Calculated properties

1. HfTiMoCu in P4mm, neutral Hf vacancy, 32-atom cell, from the pure elements: PET-OMAD-S (machine-learned potential) formation energy E$_{f}$ 3.3 eV